Simulation summary

PtAl6Si2 (P-62m) / PBEsol / K0: 105 GPa
CaAgCdSi2 (calcium silver cadmium silicide) (I-4m2) / HISS / K0: 72 GPa
BaZn2InSn (I-4m2) / PBEsol / K0: 49 GPa
NiMnCr4Se8 (nickel manganese chromium selenide) (F-43m) / MACE-MPA-0 (machine-learned potential) / K0: 72 GPa
B2 RhY (Pm-3m) / PBEsol / K0: 122 GPa
NbIrSn (F-43m) / r2SCAN / K0: 188 GPa
ordered Sr0.5Ca0.5LiSn (P-3m1) / HSE06 / K0: 32 GPa
CsLiOsO4 (cesium lithium osmium oxide) (I-4) / PBEsol / K0: 16 GPa
SrAg2SnGe (strontium silver tin germanide) (Imm2) / PET-OMat-S (machine-learned potential) / K0: 50 GPa
LiAg2Ga3O6 (lithium silver gallium oxide) (C2/m) / PBEsol / K0: 140 GPa
NaLa2CsTe4 (P2/m) / MACE-MPA-0 (machine-learned potential) / K0: 21 GPa
InGa4Al3N8 (R3m) / PET-OMat-S (machine-learned potential) / K0: 166 GPa
intermetallic LiRhIn2 (Fm-3m) / PBEsol / K0: 105 GPa
CaTaNbO6 (calcium tantalum niobium oxide) (Cm) / MACE-MPA-0 (machine-learned potential) / K0: 94 GPa
GeSSe (Cc) / PBEsol / K0: 19 GPa
SrAgLiSi2 (strontium silver lithium silicide) (I-4m2) / HSE06 / K0: 55 GPa